According to r²SCAN, I1 Li4 N1 [Pbcm, No. 57] has a m$_e$* of 0.36 m_0.

At the r2SCAN+U level, Co1 Gd1 Na1 O6 W1 [P2$_1$, No. 4] shows a m$_e$* of 9.30 m_0.

At the r2SCAN+rVV10 level, C$_{16}$H$_{14}$N$_2$O$_3$S [P$\bar{1}$, No. 2] shows a m$_e$* of 5.20 m_0.

According to r²SCAN, GeO$_2$ (germanium oxide) [Ama2, No. 40] has a m$_e$* of 0.50 m_0.

At the r2SCAN+rVV10 level, Na4 Ra1 Sb2 [R$\bar{3}$m, No. 166] shows a m$_e$* of 0.14 m_0.

According to r2SCAN+rVV10, C$_{16}$H$_{18}$Cl$_2$N$_4$ [P$\bar{1}$, No. 2] has a m$_e$* of 2.10 m_0.

At the r2SCAN+rVV10 level, Cl1 Pa1 Rb1 Te2 [P2$_1$/m, No. 11] shows a m$_e$* of 20.00 m_0.

At the r2SCAN+rVV10 level, Na1 Pu2 Se6 Tl3 [C2/m, No. 12] shows a m$_e$* of 14.00 m_0.

At the r²SCAN level, Cu1 N1 S1 Zr1 [R$\bar{3}$m, No. 166] shows a m$_e$* of 0.82 m_0.

According to r2SCAN+U, Co1 O4 Rb1 Sr2 [Cmcm, No. 63] has a m$_e$* of 35.00 m_0.

At the r2SCAN+U level, Ge1 Mn1 O5 Y1 [P$\bar{1}$, No. 2] shows a m$_e$* of 3.30 m_0.

According to r2SCAN+rVV10, C$_{13}$H$_{11}$N$_3$O$_2$Os [P$\bar{1}$, No. 2] has a m$_e$* of 5.20 m_0.

According to r²SCAN, Cu1 S3 Sc1 Sn1 [Pnma, No. 62] has a m$_e$* of 1.10 m_0.

According to r²SCAN, Hf2ON2 [P1] has a m$_e$* of 0.73 m_0.

According to r2SCAN+rVV10, Li1 Sr2 Te4 Y1 [P2/m, No. 10] has a m$_e$* of 0.40 m_0.

According to r2SCAN+rVV10, Hf1 Pu3 S8 Tl3 [R$\bar{3}$m, No. 166] has a m$_e$* of 8.40 m_0.